We ran transition-state theory on HSE06-D3(BJ)//r2SCAN+rVV10 on the reaction O-H* + Ru(PhEt)(Et-chd) → O-Ru(Et-chd)(PhEt·H)* (Ru(PhEt)(Et-chd) = (1-ethyl-1,4-cyclohexadiene)(ethylbenzene)ruthenium) on amorphous SiO2 with 4.1 OH per nm² (1.45 nm² cell, gas at 10 Pa) (remark: r2SCAN+rVV10 missed its lab check on sticking probabilities; a lower path may exist; an approximate top, which may be no true saddle; one patch of a glass that a learned potential made; the adsorbed and transition states count from slightly different forms of the surface; the product can fall back, so it assumes a further step that takes 1 s; the slab has a lower form; with estimated vibrations) and found that its log10 of the site-normalized net reaction rate in s⁻¹ at 150 °C, with competing channels neglected is -6.5, its log10 of the site-normalized net reaction rate in s⁻¹ at 250 °C, with competing channels neglected is -8.1, its log10 of the site-normalized net reaction rate in s⁻¹ at 350 °C, with competing channels neglected is -9.2 and its log10 of the site-normalized net reaction rate in s⁻¹ at 450 °C, with competing channels neglected is -10.1.